Calculated properties

GGA-PBEsol run on BaSn2Te3 (010) [C2/c, No. 15], 9.9 Å thick finished: E_vac − E_CBM = 3.38 eV
r²SCAN run on MgCdSTe [R3m], (11-20) surface, 8.6 Å film finished: computed direct gap E_g,dir = 2.168 eV